First-principles data

B on Ni's site in amorphous Ni50Zr50, mean over sites
functional: RPBE on r2SCAN geometries
remark: the same calculation in r2SCAN missed its lab check; a learned potential made the glass; only 2 sites gave a value; sites were chosen for an easy hop of the host's atom
activation energy of the vacancy hop relative to that of Ni itself (difference in barriers minus vacancy binding): 0.53 eV